According to DFT (r2SCAN), GaAuRhBa2 [P4/nmm] has a hyperbolic bandwidth of 0.00 eV and an average interband ε₂ between 800 and 2500 nm of 29.
According to DFT (r2SCAN), RuVTa [P4/nmm] has a real part of the dielectric function at 633 nm of 9.1 and an imaginary part of the dielectric constant at a wavelength of 633 nm of 33.
According to r2SCAN+rVV10, U3LiRb3S8 [R-3m] has a valence-band hole effective mass within the ab plane of 5.8 m_0.
According to DFT (r2SCAN), PdRuO4 [Cmmm] has a palladium 4d density of states at the Fermi energy per eV per palladium atom of 0.37, a ruthenium 4d density of states at the Fermi energy per eV per ruthenium atom of 0.65 and an oxygen 2p density of states at the Fermi energy per eV per oxygen atom of 0.16.